When an O atom (bonded to 2 In and 2 Zn at 1.99 to 2.31 Å) in In-Ga-Zn oxide (amorphous, 1:1:2 metal atomic ratio) (defect-free, melt-quenched sample 5) is calculated with HSE06 on r2SCAN geometries (remark: such values missed their lab check; a learned potential made the glass), the oxygen-17 quadrupolar coupling C_Q is 1.33 MHz. When a free-standing (001)-oriented anatase TiO2 film (I41/amd, 2 cation layers thick) (nothing adsorbed on either face) is calculated with r2SCAN+rVV10 (remark: not checked against measurements), the out-of-plane distance between metal-ion layers 1 and 2, numbered from each free surface and averaged over the two is 2.256 Å. We ran HSE06 ΔSCF on an Al atom (bonded to 6 O at 1.84 to 2.03 Å; 6.1 Å into the amorphous Al2O3 from the interface) in a stack of Al2O3 on As-terminated GaAs(001) (remark: atoms' shifts narrowly missed their lab check; one small model of the interface; the frozen core made Al's shifts 12% off in test molecules) and found that its ΔEB(Al 2p) referenced to the average line position inside the a-Al2O3 layer is -0.04 eV. We ran HSE06+rVV10 on r2SCAN+rVV10 geometries on one Ir atom on free-standing monolayer h-BN with a single B vacancy (remark: not checked against measurements; leaving the opening costs more) and found that its permeation barrier across the sheet, referenced to the landing site is 2.30 eV. When a C atom (in C8H25N4Zr; bonded to 3 H and N; one of 8 alike) of reacted Zr(NMe2)4 (turned into C8H25N4Zr (with H from the slab, on Ga and O)) on amorphous InGaZnO4 with 6.9 OH groups/nm² (0.86 nm⁻² coverage) is calculated with HSE06 ΔSCF on r2SCAN+rVV10 geometries (remark: not checked against measurements; one small patch, and a learned potential made the glass; the surface is metastable, as it has a lower form; other products may be lower), the ΔEb(C 1s) vs. gas-phase Zr[N(CH3)2]4 (C bonded to 3 H and N) is -0.54 eV. We ran rev-vdW-DF2 on the reaction Al(acac)(CH3)* → Al(acac)* + CH3* on Al-terminated RuAl(100) (acac: acetylacetonate) and found that its transition-state Al–C bond length for the bond being broken is 3.85 Å, its rigid-slab imaginary frequency at the first-order saddle point, given as a positive number is 236 1/cm, its net Bader charge on the adsorbate in the activated complex is -2.21 e and its E_ZPE(TS) − E_ZPE(IS) is -0.06 eV. When an O atom (bonded to 2 In and 2 Zn at 1.90 to 2.38 Å) in In-Ga-Zn oxide (amorphous, 3:1:1 metal atomic ratio) (defect-free, melt-quenched sample 1) is calculated with r2SCAN with semicore states (remark: such values missed their lab check; a learned potential made the glass), the oxygen-17 quadrupolar coupling C_Q is 2.36 MHz. When the reaction CH2CHCHCH2* + O* → CH2CHCHCH* + OH* on Rh(111) is calculated with harmonic transition-state theory on r2SCAN+rVV10//rev-vdW-DF2 (remark: the same calculation in rev-vdW-DF2 missed its lab check on barriers; the slab's lower magnetic state isn't used), the log10 of the forward rate coefficient in s⁻¹ per surface site at 200 °C, for unit coverages of the reactants is -0.6, the log10 of the forward rate coefficient in s⁻¹ per surface site at 300 °C, for unit coverages of the reactants is 1.8, the log10 of the forward rate coefficient in s⁻¹ per surface site at 400 °C, for unit coverages of the reactants is 3.5 and the log10(k_rev/s⁻¹) at 300 °C, per site at unit coverages is 2.7. When the reaction ZrH* + 3 F* → Zr vacancy + ZrHF3(g) at a top Zr atom (originally bonded to already come out onto the surface, 6.4 Å from its site, and has 6 F) on fluorinated monoclinic ZrO2(-111), with 18.0 F per nm² (in a rebuilt form of the surface, 1.33 nm² cell) is calculated with rev-vdW-DF2//r2SCAN+rVV10 (remark: not checked against measurements; includes a rearrangement of the surface; the surface has many rebuilt forms, and lower ones may exist; the surface is metastable, as it has a lower form), the ΔE_des of the etch product is 1.91 eV. When the Σ41 (540)[001] symmetric tilt grain boundary in bcc W is calculated with r²SCAN (remark: not checked against measurements), the ideal fracture energy referenced to plain, relaxed crystal surfaces is 5.55 J/m2 and the work of separation of the perfect crystal along the grain boundary planes is 7.50 J/m2. We ran r2SCAN ΔSCF on r2SCAN+rVV10 geometries on a Nb atom (bonded to 5 O, and to O of the surface) of intact adsorbed Nb(OEt)5 on OH-terminated α-cristobalite SiO2(101) bearing 4.9 single Si–OH groups per square nanometer (0.61 nm⁻² coverage) (remark: its lab check passed, but had no case like this; its calibration, in a metal, may not carry over; less sure for a transition metal in a compound) and found that its Nb 3d5/2 core ionization energy (relative to the vacuum level of the surface with no adsorbate, calibrated using one experimental peak) is 212.15 eV. We ran DD-r2SCAN on a vacancy–Sb defect pair (VGe–SbSi) in zincblende SiGe (ordered compound, not a random alloy, M_tot(q = -1) = 0 μB, M_tot(q = -2) = 1 μB) (remark: it has rearranged away from the named sites; the same atoms are lower as another defect) and found that its (−/2−) level relative to the valence band maximum is 0.58 eV and its (−/2−) level's depth below the conduction band minimum is 0.52 eV. We ran r2SCAN+rVV10 on one Au atom adsorbed on a freestanding 1H-MoS2 monolayer bearing one upper-surface V_S, at 4% biaxial tension (adsorption site on approach from below) (remark: this method missed its lab check) and found that its z − z_mid, with z_mid the mid-plane of the sheet is -3.65 Å. When gaseous V(NEtMe)4⁻ (triplet, anion of: tetrakis(ethylmethylamido)vanadium) is calculated with ωB97X-D3(BJ), the V–N distance (center to ligand) is 1.962 Å, the N-V-N bond angle (min.) is 105 ° and the largest nitrogen–vanadium–nitrogen bond angle is 119 °. When the etch reaction ZnO(s) + 2 HCl(g) + CO(g) → ZnCl2(CO)(g) + H2O(g) of solid ZnO in P63mc is calculated with RPBE//r2SCAN+rVV10 (remark: only r2SCAN+rVV10 has a lab check's verdict), the total reaction energy per atom removed is -0.86 eV. When a H–Sb defect pair (H(i)–Sb(Ge)) in Ge (at the measured lattice, charge 0, C3v symmetry, atom: the defect's H, with 1 Ge as neighbours) is calculated with r²SCAN (remark: the cell may be too small), the largest eigenvalue of the on-site force-constant matrix (all other atoms held fixed) is 11.0 eV/Å², the second-largest eigenvalue of the single-atom Hessian (all other atoms frozen) is 2.11 eV/Å², the lowest eigenvalue of the single-atom Hessian (all other atoms frozen) is 2.10 eV/Å² and the harmonic zero-point energy difference (H minus D) is 58 meV. We ran r2SCAN+rVV10 on the reaction HfCl4 → HfCl3* + Cl* at a full inhibitor layer of butylphosphonic acid (bound by BuPO3H2 → PC4H10O3* + ½ H2; 5.4 per nm²), less one molecule per cell, on Cu (111), bare (supercell area of 1.48 nm²) (remark: not checked against measurements; the inhibitors move aside, over an unknown barrier; the reference layer relaxed to a lower form) and found that its reaction energy from the separated reactants to the adsorbed products is -1.68 eV. When the vapor-phase conversion of MoOCl4 and Al(C2H5)3 into MoO(C2H5)Cl3 and Al(C2H5)2Cl by exchange of ligands is calculated with transition-state theory with Eckart tunneling on PW6B95-D3(BJ)//ωB97X-D3(BJ) (remark: not checked against measurements; overstated, as the saddle lies below the reactants), the log10(k∞/cm³ molecule⁻¹ s⁻¹) at 100 °C is -10.7, the log10(k∞/cm³ molecule⁻¹ s⁻¹) at 200 °C is -11.8, the log10(k∞/cm³ molecule⁻¹ s⁻¹) at 300 °C is -12.5 and the log10(k∞/cm³ molecule⁻¹ s⁻¹) at 400 °C is -13.0. When NH2(ad) on a Ru(0001) slab preloaded with 2.5 acac ligands per nm² (1.59 nm² cell, acac: acetylacetonate) is calculated with optB88-vdW//rev-vdW-DF2 (remark: the same calculation in rev-vdW-DF2 missed its lab check on clean surfaces), the formation energy ΔEf with respect to gaseous NH3 and H2 is -0.74 eV. We ran HSE06 ΔSCF on r2SCAN+rVV10 geometries on a Si atom (bonded to 3 H and N; one of 2 alike) of intact adsorbed trisilylamine on bare (0001) surface of α-Al2O3 (0.73 nm⁻² coverage) (remark: not checked against measurements; at best metastable, as a reacted form is lower) and found that its Si 2p3/2 core-level shift with respect to gaseous SiH3(NSi2H6) (its Si bound to 3 H and N) is -0.81 eV. When an O vacancy near the interface of amorphous HfO2 on monolayer WS2 (3.2 Å into the amorphous HfO2 from interface 1, total charge +1, reaction: H in the O vacancy → the vacancy + H on a nearby anion) is calculated with HSE06+D3(BJ) + transition-state theory with a kT/h prefactor (remark: one path at one site in one model; not checked against measurements), the log10 of the ZPE-corrected forward rate constant in s⁻¹ at 125 °C is -17.3 and the log10 of the ZPE-corrected forward rate constant in s⁻¹ at 400 °C is -4.7. We ran r2SCAN+rVV10 on polar orthorhombic (Pca21) ZrO2 with Y on 6.25% of the cation sites and Ta on 6.25% of the cation sites ((001) film at +2% biaxial strain, one quasi-random Zr28Y2Ta2O64 cell) and found that its effective coordination of Y atoms is 6.7, its average length of bonds to Y is 2.282 Å, its effective coordination of Zr atoms is 6.5, its average length of bonds to Zr is 2.155 Å, its effective coordination of Ta atoms is 6.1 and its average length of bonds to Ta is 2.039 Å. We ran r²SCAN on an O atom (neighbours Zn at 1.86 Å (which has 3 O), Ga at 1.87 Å (4 O), Ga at 1.97 Å (4 O); 2.21 Å from the defect) at an O vacancy (charge +2; the missing O was bonded to 1 Ga and 3 Zn; nearest metals Ga at 2.1 Å, Zn at 2.2 Å, Zn at 2.4 Å, Zn at 3.1 Å and Zn at 3.1 Å) in amorphous Ga-Zn-O with Ga:Zn = 1:2 (remark: such values missed their lab check; a learned potential made the glass; the sign means little, as η is near 1) and found that its oxygen-17 quadrupolar coupling C_Q is 5.07 MHz and its η (EFG) is 0.94. We ran LAK on LaIrSi3 in I4mm (r2SCAN structure) and found that its (ρ₀λ)_a, constant mean free path is 20.0 ×10⁻¹⁶ Ω m², its ρ₀λ product along c (constant mean free path approximation) is 17.9 ×10⁻¹⁶ Ω m² and its resistivity-mean free path product ρλ in the constant-λ approximation (from the orientationally averaged conductivity) is 19.2 ×10⁻¹⁶ Ω m².